Computed values

| crystal | case | theory | remark | result |
|---|---|---|---|---|
| amorphous Ga-Zn oxide (Ga:Zn = 2:1) | Ga atom (neighbours O at 1.82, 1.87, 1.92 and 1.96 Å; nearest metal Ga at 3.03 Å; 2.44 Å from the defect) at an O vacancy (charge +2; the missing O was bonded to 3 Ga; nearest metals Ga at 2.0 Å, Ga at 2.2 Å, Ga at 2.4 Å, Zn at 3.1 Å and Ga at 3.1 Å) | HSE06 on r2SCAN geometries | such values missed their lab check; a learned potential made the glass | quadrupole interaction constant C_Q of the ⁷¹Ga nucleus 44.8 MHz; quadrupolar asymmetry parameter η$_{Q}$ 0.23 |
| melt-quenched amorphous InGaZnO$_{4}$ (quench rate 270 K/ps) | Ga atom (bonded to 4 O; 2.93 Å from the defect) at interstitial H (charge -1; as H on metal; nearest metals Zn at 1.7 Å, In at 1.9 Å, Ga at 2.9 Å, In at 3.1 Å and Ga at 3.5 Å) | HSE06 on r2SCAN geometries | such values missed their lab check; a learned potential made the glass; usually not the lowest form at this charge; includes a lasting rearrangement of the glass | quadrupole interaction constant C_Q of the ⁷¹Ga nucleus 17.7 MHz |
| a-In–Ga–Zn–O with cation ratio In:Ga:Zn = 1:2:1 | Ga atom (bonded to 4 O; 3.63 Å from the defect) at an O vacancy (charge 0; the missing O was bonded to 1 In, 2 Ga and 1 Zn; nearest metals In at 1.4 Å, Ga at 1.8 Å, Zn at 2.5 Å, Ga at 2.5 Å and Ga at 3.5 Å) | HSE06 on r2SCAN geometries | such values missed their lab check; a learned potential made the glass; the sign means little, as η is near 1 | quadrupole interaction constant C_Q of the ⁷¹Ga nucleus 10.7 MHz |
| a-Ga$_{2}$O$_{3}$ | Ga atom (with a share of the trapped electrons; neighbours O at 1.87, 1.88 and 1.95 Å; nearest metal Ga at 2.44 Å; 1.71 Å from the defect) at an O vacancy holding one H (charge -1; as H on metal; the missing O was bonded to 3 Ga; nearest metals Ga at 1.5 Å, Ga at 1.7 Å, Ga at 2.2 Å, Ga at 2.9 Å and Ga at 3.4 Å) | r2SCAN | such values missed their lab check; a learned potential made the glass; metals trap two of the electrons, and in HSE06 such forms are almost never as stable as charge +1; includes a lasting rearrangement of the glass; the sign means little, as η is near 1 | quadrupole interaction constant C_Q of the ⁷¹Ga nucleus 22.8 MHz; quadrupolar asymmetry parameter η$_{Q}$ 0.83 |
| amorphous In-Ga-Zn oxide (In:Ga:Zn = 1:3:2) | Ga atom (bonded to 4 O; 3.96 Å from the defect) at an O vacancy (charge +2; the missing O was bonded to 2 In and 2 Zn; nearest metals In at 2.0 Å, In at 2.2 Å, Zn at 2.7 Å, Zn at 3.2 Å and Zn at 3.7 Å) | r2SCAN | such values missed their lab check; a learned potential made the glass | quadrupole interaction constant C_Q of the ⁷¹Ga nucleus 14.2 MHz; quadrupolar asymmetry parameter η$_{Q}$ 0.54 |
| a-InGaO (In:Ga = 3:1) | Ga atom (bonded to 5 O at 1.89 to 2.00 Å), non-defective cell, melt-quench realization 1 | HSE06 on r2SCAN geometries | such values missed their lab check; a learned potential made the glass; the sign means little, as η is near 1 | quadrupole interaction constant C_Q of the ⁷¹Ga nucleus 25.0 MHz |
| a-GaZnO (Ga:Zn = 5:1) | Ga atom (bonded to 5 O at 1.84 to 2.25 Å), non-defective cell, melt-quench realization 1 | LAK on r2SCAN geometries | such values missed their lab check; a learned potential made the glass | quadrupole interaction constant C_Q of the ⁷¹Ga nucleus 17.2 MHz |
| a-In–Ga–Zn–O with cation ratio In:Ga:Zn = 4:1:1 | Ga atom (bonded to 4 O; 2.07 Å from the defect) at an O vacancy (charge +2; the missing O was bonded to 3 In and 1 Ga; nearest metals Ga at 2.1 Å, In at 2.5 Å, In at 2.5 Å, In at 2.6 Å and Zn at 2.8 Å) | LAK on r2SCAN geometries | such values missed their lab check; a learned potential made the glass; the sign means little, as η is near 1 | quadrupole interaction constant C_Q of the ⁷¹Ga nucleus 20.3 MHz |
| amorphous In-Ga-Zn oxide (In:Ga:Zn = 2:2:1) | Ga atom (neighbours O at 1.82, 1.82 and 1.91 Å; H at 1.54 Å; nearest metal In at 3.01 Å; 1.54 Å from the defect) at interstitial H (charge -1; as H on metal; nearest metals Ga at 1.5 Å, Ga at 2.5 Å, In at 2.6 Å, In at 3.0 Å and In at 3.1 Å) | HSE06 on r2SCAN geometries | such values missed their lab check; a learned potential made the glass; usually not the lowest form at this charge; includes a lasting rearrangement of the glass | quadrupole interaction constant C_Q of the ⁷¹Ga nucleus 27.4 MHz; quadrupolar asymmetry parameter η$_{Q}$ 0.79 |
| a-In–Ga–Zn–O with cation ratio In:Ga:Zn = 1:3:6 | Ga atom (bonded to 4 O at 1.80 to 1.87 Å) (the 2nd highest in coupling of 4 such), non-defective cell, melt-quench realization 3 | r2SCAN | such values missed their lab check; a learned potential made the glass | quadrupole interaction constant C_Q of the ⁷¹Ga nucleus 18.5 MHz; quadrupolar asymmetry parameter η$_{Q}$ 0.48 |
| amorphous In-Ga-Zn oxide (In:Ga:Zn = 1:1:2) | Ga atom (neighbours O at 1.85, 1.86, 1.87 and 1.90 Å; nearest metal Zn at 2.85 Å; 2.44 Å from the defect) at interstitial H (charge +1; as a hydroxyl; nearest metals Ga at 2.4 Å, Zn at 2.6 Å, Zn at 2.8 Å, Ga at 2.8 Å and In at 3.0 Å) | LAK on r2SCAN geometries | such values missed their lab check; a learned potential made the glass | quadrupole interaction constant C_Q of the ⁷¹Ga nucleus -18.3 MHz; quadrupolar asymmetry parameter η$_{Q}$ 0.67 |
| a-GaZnO (Ga:Zn = 1:5) | Ga atom (bonded to 4 O at 1.83 to 1.89 Å) (the higher in coupling of 2 such), non-defective cell, melt-quench realization 2 | r2SCAN with semicore states | such values missed their lab check; a learned potential made the glass | quadrupole interaction constant C_Q of the ⁷¹Ga nucleus 23.4 MHz |